First-principles data

AgZr2Au3 (P4/mmm, no. 123)
functional: DFT-HSE06
D(E) averaged from about 0.2 eV below to about 0.2 eV above EF: 0.776 states/eV per atom

HfFe4Pd (F-43m, no. 216), +6.75% shear strain between [110] and [001]
functional: PBEsol+SOC
D(E) averaged from about 0.2 eV below to about 0.2 eV above EF: 0.965 states/eV per atom
maximum local spin moment: 2.181 Bohr magnetons
maximum on-site orbital magnetic moment (absolute value): 0.066 Bohr magnetons

Tl2Se (P-3m1, no. 164)
functional: rSCAN
D(E) averaged from about 0.2 eV below to about 0.2 eV above EF: 0.044 states/eV per atom

ZrRuFePb (F-43m, no. 216), on the lattice of ZrRuFeSn
functional: DFT-r2SCAN
D(E) averaged from about 0.2 eV below to about 0.2 eV above EF: 0.186 states/eV per atom
mean Fermi speed: 1.765 10⁵ m/s
maximum local spin moment: 0.000 Bohr magnetons

TiLi2 (P6/mmm, no. 191)
functional: rSCAN
D(E) averaged from about 0.2 eV below to about 0.2 eV above EF: 0.823 states/eV per atom
mean Fermi speed: 3.396 10⁵ m/s

LaYBi2 (R-3m, no. 166), -0.5% biaxial strain in the (10-10) plane
functional: DFT-HSE06
D(E) averaged from about 0.2 eV below to about 0.2 eV above EF: 0.099 states/eV per atom
strain energy: 0.517 meV per atom
average in-plane normal stress (+ tensile, − compressive): -0.484 GPa

ordered Zr0.75Hf0.25Zn (P4/mmm, no. 123)
functional: DFT-HSE06
D(E) averaged from about 0.2 eV below to about 0.2 eV above EF: 0.186 states/eV per atom

CaCdAl4 (F-43m)
functional: mBEEF
D(E) averaged from about 0.2 eV below to about 0.2 eV above EF: 0.455 states/eV per atom

ordered RuNiGe0.5Si0.5 (P4mm, no. 99)
functional: DFT-PBEsol
D(E) averaged from about 0.2 eV below to about 0.2 eV above EF: 1.143 states/eV per atom
spin polarisation in the vicinity of the Fermi level: -21.94 %
C11: 239.1 GPa
C12: 252.6 GPa
C13: 188.5 GPa
C33: 357.1 GPa

AlLa2Y (I-4m2, no. 119)
functional: HISS
remark: doubtful: the average over energy may be far from the value at the Fermi level itself, and can even change the other way
D(E) averaged from about 0.2 eV below to about 0.2 eV above EF: 1.071 states/eV per atom

Cu2ZrAs2 (P-3m1, no. 164)
functional: HSE12s
D(E) averaged from about 0.2 eV below to about 0.2 eV above EF: 0.108 states/eV per atom

Zr2WC2 (R3m, no. 160), on the lattice of Ti2WC2
functional: DFT-PBEsol
D(E) averaged from about 0.2 eV below to about 0.2 eV above EF: 0.506 states/eV per atom
Drude plasma energy ħω_p averaged over directions: 3.286 eV
intraband plasma frequency ωp (E ∥ ab): 3.478 eV
intraband plasma energy for polarisation parallel to the c axis: 2.862 eV
directionally averaged resistivity–mean free path product: 14.55 10⁻¹⁶ Ω m²
basal-plane resistivity scaling figure of merit (ρ0λ): 12.97 10⁻¹⁶ Ω m²